First-principles data

r²SCAN+D3(BJ) run on As₄SOSe₄ (Cm) (remark: doubtful: the cell and its end members may not have kept one structure) finished: energy of mixing from As2SSe2 and As2OSe2 in the C2/m structure = 24.76 meV/atom